Relaxed structures from a DFT study of F on O's site next to N on O's site in HfSiO4 (I41/amd)

They can include metastable forms, forms that only their symmetry keeps from distorting, and reference structures, such as a clean host or a free molecule. Many lattices were held, and may come from another functional. Learned potentials proposed many of the starting structures, and made any amorphous part.

A supercell with the defect (1 F, 30 Hf, 1 N, 118 O and 30 Si atoms, charge -1, net moment 1 μB), relaxed in HSE06:
180
Lattice="9.8718 3.2906 8.9562 3.2906 -9.8718 -8.9562 -3.2906 9.8718 -8.9562" pbc="T T T"
O -0.001 0.431 -16.752
Si -0.002 1.644 -15.669
O 1.22 -1.647 -15.266
O 1.216 1.642 -14.592
Hf 3.295 1.636 -14.179
O 3.298 -0.434 -13.78
O -0.003 3.719 -13.1
Si 3.306 -1.642 -12.692
Hf 0 1.647 -12.689
O 2.072 -4.931 -12.27
O 2.077 1.647 -12.274
O 4.5 1.66 -12.268
O 2.074 -1.647 -11.624
O 4.485 -1.587 -11.581
Si 3.283 -4.936 -11.184
Si 3.286 1.65 -11.187
Hf -0.01 4.935 -11.198
O 0.009 0.433 -10.782
O 6.576 0.438 -10.79
O -0.002 2.857 -10.783
O 6.585 2.867 -10.773
O 3.277 -6.148 -10.1
O 3.293 -3.719 -10.107
O 3.277 0.447 -10.102
O 3.288 2.866 -10.107
Hf 3.294 -8.223 -9.698
Hf 3.3 -1.626 -9.703
Si 0.003 1.646 -9.7
Si 6.58 1.636 -9.703
Hf 3.286 4.938 -9.702
O 5.353 -1.655 -9.269
O 1.214 -1.641 -9.296
O -1.223 4.939 -9.299
O 1.197 4.926 -9.307
O 5.381 4.932 -9.305
O 5.363 -4.973 -8.581
O 7.797 1.637 -8.623
O 1.214 1.657 -8.616
O 5.368 1.653 -8.617
O -1.216 8.227 -8.63
Hf 3.285 -4.931 -8.2
Si 6.581 -1.654 -8.214
Hf 3.292 1.697 -8.192
Si -0.008 4.929 -8.216
Si 6.584 4.931 -8.212
O 3.289 6.146 -7.932
O 3.29 -7.013 -7.791
O 3.278 -2.854 -7.796
O 3.283 -0.412 -7.795
O 3.291 3.776 -7.783
O 6.581 -2.867 -7.126
O 6.58 -0.437 -7.13
O -0.028 3.713 -7.139
O 6.607 3.714 -7.139
O 0.005 6.144 -7.138
O 6.573 6.146 -7.135
Hf 6.579 -4.944 -6.698
Si 3.284 -1.632 -6.725
Hf 0.004 1.648 -6.715
Hf 6.582 1.646 -6.72
Si 3.291 5.045 -6.688
Hf 0.019 8.22 -6.734
O 2.072 8.172 -6.388
O 4.507 8.171 -6.387
O 2.068 -4.945 -6.306
O 4.498 -4.933 -6.293
O 8.663 1.644 -6.31
O 2.077 1.659 -6.301
O 4.506 1.657 -6.302
O 2.071 -1.644 -5.641
O 4.5 -1.646 -5.647
O 8.66 -1.644 -5.647
O 2.042 4.837 -5.639
O 4.539 4.838 -5.638
O 8.659 4.937 -5.632
Si 3.289 7.431 -5.563
Si 3.279 -4.938 -5.223
Hf 6.58 -1.643 -5.242
Si 9.878 1.649 -5.232
Si 3.292 1.656 -5.219
Hf 0.016 4.927 -5.216
Hf 6.568 4.926 -5.216
O 6.58 -6.15 -4.811
O 6.579 -3.72 -4.809
O 0.002 0.426 -4.81
O 6.582 0.431 -4.817
O -0.019 2.849 -4.813
O 6.604 2.851 -4.817
O 0.024 7.009 -4.811
O 6.556 7.008 -4.811
O 3.29 0.421 -4.161
O 9.871 0.437 -4.152
O 3.28 -3.722 -4.148
O 9.879 -3.711 -4.145
O 3.291 2.836 -4.113
O 9.875 2.863 -4.149
F 3.291 9.551 -4.102
N 3.288 7.002 -3.993
Si 6.579 -4.935 -3.73
Hf 3.284 -1.644 -3.747
Hf 9.879 -1.636 -3.745
Si -0.003 1.64 -3.729
Si 6.588 1.643 -3.733
Hf 3.292 4.967 -3.669
Si 6.564 8.229 -3.738
O 1.208 -1.65 -3.326
O 5.363 -1.63 -3.345
O 7.799 -1.627 -3.345
O 1.202 4.904 -3.299
O 5.383 4.901 -3.3
O 7.806 4.935 -3.308
O 5.359 -4.938 -2.66
O 7.799 -4.937 -2.659
O 5.375 1.647 -2.652
O 7.803 1.65 -2.654
O 7.794 8.217 -2.668
O 1.208 1.644 -2.647
O 5.384 8.283 -2.626
Si 6.581 -1.631 -2.274
Hf 3.292 1.649 -2.252
Hf 3.288 8.172 -2.277
Hf 9.872 -4.925 -2.232
Hf 9.882 1.65 -2.246
Si 6.593 4.933 -2.228
O 3.279 -2.858 -1.843
O 9.879 -2.851 -1.839
O 3.27 -0.429 -1.849
O 9.887 -0.423 -1.844
O 3.291 3.7 -1.785
O 3.293 6.133 -1.722
O 6.581 -2.847 -1.211
O 6.583 -0.415 -1.192
O 6.594 10.312 -1.153
O 6.596 3.722 -1.141
O 6.578 6.148 -1.15
Si 3.275 -1.641 -0.768
Si 9.884 -1.635 -0.764
Hf 6.57 8.231 -0.753
Hf 6.583 1.656 -0.744
Si 3.291 4.9 -0.696
O 11.092 -4.927 -0.334
O 2.076 1.638 -0.328
O 4.508 1.639 -0.334
O 8.66 1.649 -0.339
O 4.518 8.216 -0.313
O 4.5 -1.627 0.288
O 8.66 -1.623 0.292
O 11.085 -1.644 0.329
O 8.659 4.927 0.335
O 4.509 4.896 0.377
Hf 6.579 -1.617 0.674
Si 3.294 1.64 0.746
Si 9.873 1.649 0.742
Hf 6.583 11.516 0.746
Hf 6.585 4.931 0.76
O 6.583 0.437 1.141
O 6.582 2.853 1.175
O 6.591 7.006 1.164
O 6.588 9.441 1.156
O 3.298 0.425 1.823
O 9.867 0.433 1.819
O 3.294 2.846 1.838
O 9.872 2.86 1.825
Hf 9.849 -1.649 2.224
Si 6.581 1.627 2.25
Si 6.588 8.226 2.235
O 5.369 4.94 2.668
O 7.797 4.931 2.654
O 5.369 1.642 3.332
O 7.794 1.643 3.329
O 7.798 8.233 3.321
Hf 9.865 1.639 3.729
Si 6.586 4.946 3.737
O 9.862 -0.435 4.129
O 6.588 3.738 4.822
Hf 6.58 1.682 5.252
O 8.658 1.653 5.641
O 8.656 4.934 6.309
Si 9.873 1.649 6.718
O 9.873 2.864 7.798
